Simulation summary

Q: What does r2SCAN give for the (100) facet of Fe7Au [Im-3m]?
A: The γ_surf is 2.03 J/m2.

Task: estimate the r2SCAN result for the (001) facet of Ho6CoTe2 [Amm2].
Answer: γ_surf 0.83 J/m2

Task: estimate the r2SCAN result for the (110) facet of YZn8In7Al8O32 [C2/m].
Answer: γ_surf 1.47 J/m2

Q: What does r2SCAN give for the (100) surface of Ta4Ir [I4/m]?
A: The γ_surf is 2.91 J/m2.

Q: What does r2SCAN give for the (011) facet of CuAu II?
A: The γ_surf is 1.33 J/m2.

Task: estimate the r2SCAN result for the (120) facet of wolframite-type zinc molybdenum oxide.
Answer: γ_surf 0.67 J/m2

Task: estimate the r2SCAN result for the (131) facet of PdZr15O32 [P1].
Answer: γ_surf 1.31 J/m2

Q: What does r2SCAN+rVV10 give for the (0001) facet of GaGeS [P-3m1]?
A: The γ_surf is 0.13 J/m2.

Q: What does r2SCAN give for the (10-17) facet of SrPbS2 [R-3m]?
A: The γ_surf is 0.37 J/m2.

Task: estimate the r2SCAN result for the (100) facet of Ca2PbGe2 [P4/mbm].
Answer: γ_surf 0.74 J/m2

Q: What does r2SCAN give for the (110) facet of Sc4Ir7Ge6 [Im-3m]?
A: The γ_surf is 1.97 J/m2.

Task: estimate the r2SCAN result for the (10-14) facet of ZrTaC2 [R-3m].
Answer: γ_surf 1.66 J/m2

Task: estimate the r2SCAN result for the (001) facet of Ta3Nb13 [Amm2].
Answer: γ_surf 2.29 J/m2

Q: What does r2SCAN+rVV10 give for the (101) facet of Li2HgSiSe4 [I-42m]?
A: The γ_surf is 0.46 J/m2.

Task: estimate the PBEsol result for the (111) facet of Y15CrAu16 [Fm-3m].
Answer: γ_surf 1.17 J/m2

Q: What does r2SCAN give for the (110) surface of Li5TaO5 [C2/m]?
A: The γ_surf is 0.81 J/m2.